{"formula": "monoclinic HfO2", "sg": "P21/c", "case": "Zr on Hf's site next to interstitial O, charge -1, spin 1/2, about C1 symmetry, nucleus: Hf with 8 O at 2.05 to 2.32 Å, 2.18 Å from the atom with the most spin", "xc": "PBEsol on HSE06 geometries", "remark": "this charge is never the stable one", "spin density integrated over the atom's Voronoi cell [electrons]": -0.009}
{"formula": "4H-carborundum", "case": "titanium–sulfur complex (Ti_{Si}–S_{C}), 4H polytype, charge 0, spin 1, on the quasi-cubic site of C and the quasi-cubic site of Si, about C3v symmetry, nucleus: Si with 3 C at 1.84 to 1.86 Å and 1 S at 2.16 Å, 3.73 Å from the atom with the most spin, mean of 3 alike", "xc": "r²SCAN on HSE06 geometries", "spin density integrated over the atom's Voronoi cell [electrons]": 0.039}